Computed values

1. gas-phase dissociative ionization e⁻ + PCl2(NEtMe) → PCl(NEtMe)⁺ + Cl + 2 e⁻: ωB97M-V//ωB97X-D3(BJ) (remark: not checked against measurements) 0 K thermochemical limit for the reaction 10.02 eV
2. wz-AlN:Mg,V with 4.17% Mg and 2.08% V as percentages of all cation sites, no applied stress, one SQS realization with cell contents Al₄₅Mg₂VN₄₈: r²SCAN+rVV10 (remark: this method missed its lab check) kt2 (electromechanical coupling) 7.2 %